According to TASK, Al2GaAs3 [I-4m2] (under uniaxial strain of +1% in the [001] direction) has a hole effective mass (harmonic mean over directions) of 0.251 m₀.
According to RPBE, cubic perovskite HfCaO3 [Pm-3m] (external pressure of 1.5 GPa) (remark: doubtful) has a hole effective mass (harmonic mean over directions) of 1.280 m₀.
According to PBEsol, ordered Ge1.5Si1.5N4 [P-6] (under biaxial strain of +3% in the (0001) plane) (remark: doubtful) has a hole effective mass (harmonic mean over directions) of 1.904 m₀ and an E_strain of 28.63 meV atom⁻¹.
At the PBEsol level, Zn6Cd2S5Se3 [P3m1] (under biaxial strain of +1% in the (11-20) plane) shows a hole effective mass (harmonic mean over directions) of 0.357 m₀, an E_strain of 1.366 meV atom⁻¹ and an average in-plane normal stress (+ tensile, − compressive) of 1.157 GPa.
At the rSCAN level, HgPb2SeTe2 [P3m1] shows a hole effective mass (harmonic mean over directions) of 0.216 m₀.
At the PBEsol level, InGaAl2O6 [R3] shows a hole effective mass (harmonic mean over directions) of 1.808 m₀.
At the PBEsol level, ordered GaP0.6As0.4 [I-4m2] shows a hole effective mass (harmonic mean over directions) of 0.158 m₀.
At the PBE level, InScLuN3 [Imm2] shows a hole effective mass (harmonic mean over directions) of 0.612 m₀.